Computed values

HSE06 at r2SCAN's lattice gives a nearest-neighbor S_{C}–Ti_{Si} pair in 4H-carborundum (4H polytype, charge +1, Cs but nearly C3v symmetry) an average distance between the defect S atom and 3 neighboring Si atoms of 2.174 Å.